Computed values

Zn₂V₃O₈ [P1], temperature: 600 K | r2SCAN+U | frequency below which heat is carried (50%) 54 cm-1 | frequency below which heat is carried (90%) 126 cm-1